Computed values

NbWS<sub>3</sub>Se in P3m1, neutral missing Nb atom, 24-atom supercell, elemental reference states
functional: rev-vdW-DF2
formation energy E<sub>f</sub>: 5.65 eV